Computed values

crystal; system; theory; remark; result
HfSiO4 glass; reaction Si-O + H2O → Si-OH + H-O of one molecule with one Si-O bond, single site chosen for a low-energy product: bond length 1.68 Å, Si under attack with 4 O neighbors, departing O with 2 Si neighbors and a bond angle of 130°; r2SCAN on r2SCAN+rVV10 geometries; "barely checked against measurements; a learned potential made the glass; other bonds change too; probably about 0.2 eV too low, to judge by coupled cluster on molecules; the search is unsure in glasses with a metal"; transition-state energy (relative to the free gas and the empty glass) 2.12 eV
an isolated pair of neutral Kr and Hf atoms; lowest electronic state found, relative to the separate atoms; scalar-relativistic LDA; not checked against measurements; "interaction energy (0.35 Å apart) 8835.6 eV; interaction energy (0.4 Å apart) 6023.3 eV; interaction energy (0.45 Å apart) 4244.6 eV; interaction energy (0.5 Å apart) 3050.3 eV; interaction energy (0.6 Å apart) 1597.7 eV; interaction energy (0.7 Å apart) 891.7 eV"